DFT results

NiPt₈Ga₂ (C2/m) by r²SCAN -> density of states at the Fermi level 0.74 per eV per atom
Mg2Rh5SiP2 (P4/mbm) by r²SCAN -> density of states at the Fermi level 0.30 per eV per atom
Pd₄Sn (Fdd2) by r²SCAN -> density of states at the Fermi level 0.45 per eV per atom
NbCoNiZn (F-43m) by r²SCAN -> density of states at the Fermi level 0.18 per eV per atom
ErNi₂Al₃ (P6/mmm) by r²SCAN -> density of states at the Fermi level 0.35 per eV per atom
Sc₄Pd₂ZnGa (R3̄m) by r²SCAN -> density of states at the Fermi level 0.60 per eV per atom
CaCu₂Zn₄ (I4/mmm) by r²SCAN -> density of states at the Fermi level 0.31 per eV per atom
ThCr2Si2-type SrCo₂P₂ by r²SCAN -> density of states at the Fermi level 0.47 per eV per atom